Calculated properties

gaseous RuOBr4⁻, doublet, anion of: tetrabromooxoruthenium
functional: ωB97X-D3(BJ)
Ru-O distance: 1.638 Å
shortest Ru-Br distance (center to ligand): 2.377 Å
longest Ru-Br distance (center to ligand): 2.484 Å
smallest Br-Ru-Br angle: 88 degrees
largest Br-Ru-Br angle: 170 degrees
smallest Br-Ru-O angle: 95 degrees

gaseous Ru(dmae)2⁺, doublet, cation of: bis(2-dimethylaminoethoxo)ruthenium
functional: ωB97X-D3(BJ)
remark: a ground state's spin is unsure
Ru-O distance (center to ligand): 1.835 Å
Ru-N distance (center to ligand): 2.125 Å
N-Ru-N angle: 176 degrees
smallest N-Ru-O angle: 84 degrees
largest N-Ru-O angle: 95 degrees
O-Ru-O angle: 146 degrees

gas-phase oxygen transfer Ru(PhEt) + N2O → RuO(PhEt) + N2, PhEt: ethylbenzene
functional: ωB97X-D3(BJ)
Ru-O distance (new bond in the first product): 1.71 Å
Ru-O Mayer bond order (new bond in the first product): 1.80
Hirshfeld charge on the Ru in the first product: 0.35 e

gaseous RuOF2, name: difluorooxoruthenium
functional: ωB97X-D3(BJ)
Ru-O distance: 1.586 Å
Ru-F distance (center to ligand): 1.842 Å
F-Ru-F angle: 101 degrees
F-Ru-O angle: 130 degrees

gaseous Ru(acac), name: (acetylacetonato)ruthenium
functional: ωB97X-D3(BJ)
remark: a ground state's spin is unsure
Ru-O distance (center to ligand): 1.961 Å
O-Ru-O angle: 99 degrees

the product complex of the gas-phase silylation Ru(acac)2(CO)2 + Si2H6 → Ru(SiH3)(acac)(CO)2 + SiH3OC(CH3)(CHC(CH3)(O)), singlet; acac: acetylacetonate
functional: ωB97X-D3(BJ)
Ru-O distance (bond that the reaction breaks): 2.17 Å
Ru-O Mayer bond order (bond that the reaction breaks): 0.22
Si-Si distance (bond that the reaction breaks): 3.93 Å
Si-Si Mayer bond order (bond that the reaction breaks): 0.00
Ru-Si distance (bond that the reaction forms): 2.36 Å
Ru-Si Mayer bond order (bond that the reaction forms): 0.98

gaseous Ru(OH)3⁻, singlet, anion of: trihydroxoruthenium
functional: ωB97X-D3(BJ)
remark: a ground state's spin is unsure
Ru-O distance (center to ligand): 1.882 Å
O-Ru-O angle: 120 degrees

gaseous RuO2H, name: hydridodioxoruthenium
functional: ωB97X-D3(BJ)
Ru-O distance (center to ligand): 1.650 Å
Ru-H distance: 1.589 Å
H-Ru-O angle: 106 degrees
O-Ru-O angle: 139 degrees

gas-phase reaction Ru(cyclo[CHCHCHCHN])(EtCp) + C6H5OH → Ru(OC6H5)(EtCp) + cyclo[CHCHCHCHNH], second reactant: a molecular model of a phenolic hydroxyl; surface modeled: an oxidised carbon mask, or a resist
functional: ωB97X-D3(BJ)
remark: the new group bends back onto the metal, which a surface may not allow
Ru-O distance (new bond in the first product): 2.03 Å
Ru-O Mayer bond order (new bond in the first product): 0.56
Hirshfeld charge on the Ru in the first product: 0.33 e

gas-phase reaction Ru(EtCp)2 + C6H5OH → Ru(OC6H5)(EtCp) + EtCpH, second reactant: a molecular model of a phenolic hydroxyl; surface modeled: an oxidised carbon mask, or a resist; EtCpH: 1-ethylcyclopentadiene
functional: ωB97X-D3(BJ)
remark: the new group bends back onto the metal, which a surface may not allow
Ru-O distance (new bond in the first product): 2.03 Å
Ru-O Mayer bond order (new bond in the first product): 0.56
Hirshfeld charge on the Ru in the first product: 0.33 e

gaseous Ru(OAc)2
functional: PBE0-D3(BJ)
Ru-O distance (centre to ligand): 2.070 Å
intrinsic atomic orbital charge on the central Ru: 0.94 e
Bader charge on the central Ru: 1.19 e

gaseous RuO2Cl2⁺, doublet, cation of: dichlorodioxoruthenium
functional: ωB97X-D3(BJ)
Ru-O distance (center to ligand): 1.625 Å
Ru-Cl distance (center to ligand): 2.142 Å
Cl-Ru-Cl angle: 101 degrees
Cl-Ru-O angle: 109 degrees
O-Ru-O angle: 120 degrees

gas-phase reaction Ru(C2H5)Cp(CO)2 + SiH3OH → Ru(OSiH3)Cp(CO)2 + C2H6, second reactant: a molecular model of a lone silanol, in its smallest model; surface modeled: silica
functional: ωB97X-D3(BJ)
Ru-O distance (new bond in the first product): 2.05 Å
Ru-O Mayer bond order (new bond in the first product): 0.68
Hirshfeld charge on the Ru in the first product: 0.40 e
H-C distance (new bond in the second product): 1.10 Å
H-C Mayer bond order (new bond in the second product): 0.98

gaseous Ru(OMe)3, name: trimethoxoruthenium
functional: ωB97X-D3(BJ)
Ru-O distance (center to ligand): 1.838 Å
O-Ru-O angle: 120 degrees

gaseous RuOBr2, name: dibromooxoruthenium
functional: ωB97X-D3(BJ)
remark: a ground state's spin is unsure
Ru-O distance: 1.588 Å
Ru-Br distance (center to ligand): 2.328 Å
Br-Ru-Br angle: 111 degrees
Br-Ru-O angle: 125 degrees

product complex of the gas-phase oxygen transfer RuOF4 + CO → RuF4 + CO2, singlet
functional: ωB97X-D3(BJ)
Ru-O distance (bond that the reaction breaks): 2.30 Å
Ru-O Mayer bond order (bond that the reaction breaks): 0.20
C-O distance (bond that the reaction forms): 1.17 Å
C-O Mayer bond order (bond that the reaction forms): 1.78